Computed values

At the PBE+U level, Rb2NaVO4 (P21/m, no. 11) shows a largest atomic spin magnetic moment of 0.000 μ_B.
At the r²SCAN level, SrAgFeO3 (P2/m, no. 10) shows a largest atomic spin magnetic moment of 2.731 μ_B.
According to PBE+U, Rb4Mg3NiF12 (Cmmm, no. 65) has a largest atomic spin magnetic moment of 1.850 μ_B.
At the DFT-LDA level, LaBi2FeO6 (R3, no. 146) (P = 20 GPa) shows a largest atomic spin magnetic moment of 4.020 μ_B.